Simulation summary

r2SCAN+rVV10 on rescaled PBEsol geometries predicts that the solute Au on the (111) surface of Ni (Fm$\bar{3}$m) (unreconstructed vicinal (557), A-type steps, 12.0 Å terraces, Au substituting for a surface-layer Ni atom at the step foot, one per 7.3 Å of step length) has an atomic magnetic moment of gold of 0.0 μ_B.